Calculated properties

[r²SCAN] CrFeCo3RhSi2 in Pmm2: net magnetic moment μ = 1.25 μB per atom
[r²SCAN+rVV10] Ba2Nd2Cd2H in P-4m2 (remark: 4f moments left out): net magnetic moment μ = 0.00 μB per atom
[r²SCAN] WSb2O6 in Pc: net magnetic moment μ = 0.00 μB per atom
[r²SCAN] Zr2Ag2Al in I4/mmm: net magnetic moment μ = 0.00 μB per atom
[r²SCAN] K3Al12O4N10 in P-42m: net magnetic moment μ = 0.00 μB per atom
[vdW-DF3-opt2] SnGeSe2 in Pmc21: net magnetic moment μ = 0.00 μB per atom
[GGA-PBEsol] Mg2Hf3 in P-3m1: net magnetic moment μ = 0.00 μB per atom
[r²SCAN] ScZrTe4 in P2/m: net magnetic moment μ = 0.00 μB per atom
[HSEsol] Ba16Ag15Sb15PH in Amm2: net magnetic moment μ = 0.00 μB per atom
[r²SCAN+rVV10] Sr3Rh2Bi3 in Cmcm: net magnetic moment μ = 0.00 μB per atom
[r²SCAN] Ca5Ir2ICl in Aea2: net magnetic moment μ = 0.00 μB per atom
[r²SCAN] TaNb3In10 in Amm2: net magnetic moment μ = 0.00 μB per atom